First-principles data

DD-PBE0 on HSE06 geometries gives a tin–vacancy defect pair (Sn_{In}–V_{In}) in InGaZnO4 in P2/m (Ga and Zn ordered in rows, charge -1, spin 1/2, on the In site with 6 O at a mean 2.19 Å and the In site with 6 O at a mean 2.19 Å, about C1 symmetry, nucleus: O with 1 Zn at 2.02 Å and 2 In at 2.23 Å, with the most spin) a ¹⁷O hyperfine coupling (A_xx + A_yy + A_zz)/3 of -50.4 MHz, a ¹⁷O anisotropic HFCC A_aniso (A∥ = A_iso + 2A_aniso) of -133 MHz, a ¹⁷O nuclear quadrupole coupling e²Qq/h of -14.6 MHz and a site spin magnetisation (Voronoi-cell integration) of 0.927 electrons.